Simulation summary

* MgZn3Si2O8 (Imm2), neutral Si-on-Zn antisite (4-fold site), 28-atom cell, from the pure elements: DFT-HSE06 E_f 2.9 eV
* MgGa2SnO6 (P-3m1), neutral Mg-on-Ga antisite, 40-atom cell, from the pure elements: mBEEF (remark: doubtful: it includes the strain energy of another functional's geometry) E_f 0.2 eV
* ordered In0.4Ga0.6P0.8Sb0.2 (P1), neutral P vacancy defect (site 2 of 4), 30-atom host supercell, chemical potentials taken from the elemental phases: DFT-r2SCAN E_f 3.1 eV
* Zn2Cd3MgSe6 (P3m1), neutral Zn-on-Cd antisite (site 1 of 3), 48-atom host supercell, chemical potentials taken from the elemental phases: optB88-vdW (remark: doubtful: it includes the strain energy of another functional's geometry) E_f -0.3 eV